Computed values

- surface of amorphous InGaZnO4, initially clean, on which O atoms at an areal density of 1.7 nm⁻² have each been replaced with 2 Cl, 1.16 nm² cell: r2SCAN+rVV10 (remark: from a provisional projection; one patch of a glass that a learned potential made) ⟨ICOHP⟩ of intact Zn–O back bonds, before modification, surface Zn sites taking up 1 added Cl -1.87 eV, final-state average ICOHP of the unbroken back bonds to O of surface Zn atoms having 1 added Cl neighbours -1.83 eV
- OH-covered am-Al2O3 in a rearranged geometry, with 5.4 × 10¹⁴ OH/cm² replaced by F, 1.11 nm² cell: r2SCAN+rVV10 (remark: a rebuilt layer, which a real surface needn't reach; from a provisional projection; one patch of a glass that a learned potential made) ⟨ICOHP⟩ of intact Al–O back bonds, before modification, surface Al sites taking up 1 added F -5.59 eV, final-state average ICOHP of the unbroken back bonds to O of surface Al atoms having 1 added F neighbours -5.59 eV
- initially bare amorphous HfO2, after replacing 7.5 O per nm² by 2 Cl each, 1.20 nm² cell: r2SCAN+rVV10 (remark: a rebuilt layer, which a real surface needn't reach; from a provisional projection; one patch of a glass that a learned potential made; the slab may be too thin) ⟨ICOHP⟩ of intact Hf–O back bonds, before modification, surface Hf sites taking up 2 added Cl -5.16 eV, final-state average ICOHP of the unbroken back bonds to O of surface Hf atoms having 2 added Cl neighbours -5.13 eV
- a rearranged form of amorphous SiO2 with OH, after adsorbing 0.7 HF per nm², 1.45 nm² cell: r2SCAN+rVV10 (remark: a rebuilt layer, which a real surface needn't reach; from a provisional projection; one patch of a glass that a learned potential made) ⟨ICOHP⟩ of intact Si–O back bonds, before modification, surface Si sites taking up 1 added F -8.39 eV, final-state average ICOHP of the unbroken back bonds to O of surface Si atoms having 1 added F neighbours -8.72 eV